DFT results

NiAsP7 (space group C2/m, no. 12) by r2SCAN+rVV10 → Debye average elastic wave velocity (vm) 3.84 km/s, highest acoustic velocity v_max over all propagation directions 7.66 km/s, slowest speed of sound in any crystal direction 2.93 km/s, polycrystalline specific acoustic impedance ρv_L 20.4 MRayl, minimum lattice thermal conductivity at room temperature (Cahill model) 0.91 W/m-K
ScNiAs (space group F-43m) by r2SCAN+rVV10 → Debye average elastic wave velocity (vm) 3.94 km/s, highest acoustic velocity v_max over all propagation directions 6.22 km/s, slowest speed of sound in any crystal direction 3.45 km/s, polycrystalline specific acoustic impedance ρv_L 38.0 MRayl, minimum lattice thermal conductivity at room temperature (Cahill model) 1.00 W/m-K
LuPaO4 (space group P4/mmm, no. 123) by r2SCAN → Debye average elastic wave velocity (vm) 3.31 km/s, highest acoustic velocity v_max over all propagation directions 6.56 km/s, slowest speed of sound in any crystal direction 2.31 km/s, polycrystalline specific acoustic impedance ρv_L 59.8 MRayl, minimum lattice thermal conductivity at room temperature (Cahill model) 1.05 W/m-K
SrTh2N2F4 (space group I4/mmm, no. 139) by r2SCAN+rVV10 → Debye average elastic wave velocity (vm) 2.98 km/s, highest acoustic velocity v_max over all propagation directions 5.61 km/s, slowest speed of sound in any crystal direction 2.31 km/s, polycrystalline specific acoustic impedance ρv_L 38.1 MRayl, minimum lattice thermal conductivity at room temperature (Cahill model) 0.83 W/m-K
alpha-PbAlO(BO3) by r2SCAN → Debye average elastic wave velocity (vm) 3.15 km/s, highest acoustic velocity v_max over all propagation directions 6.21 km/s, slowest speed of sound in any crystal direction 1.54 km/s, polycrystalline specific acoustic impedance ρv_L 31.7 MRayl, minimum lattice thermal conductivity at room temperature (Cahill model) 1.04 W/m-K
Sr2(CO3)(SeO3) (space group Pm, no. 6) by r2SCAN → Debye average elastic wave velocity (vm) 2.91 km/s, highest acoustic velocity v_max over all propagation directions 5.77 km/s, slowest speed of sound in any crystal direction 1.86 km/s, polycrystalline specific acoustic impedance ρv_L 20.5 MRayl, minimum lattice thermal conductivity at room temperature (Cahill model) 0.88 W/m-K
Mg2RhB6 (space group Cmmm, no. 65) by r2SCAN (remark: metallic, and in good metals electrons carry most of the heat) → Debye average elastic wave velocity (vm) 6.16 km/s, highest acoustic velocity v_max over all propagation directions 10.52 km/s, slowest speed of sound in any crystal direction 4.29 km/s, polycrystalline specific acoustic impedance ρv_L 39.8 MRayl, minimum lattice thermal conductivity at room temperature (Cahill model) 1.69 W/m-K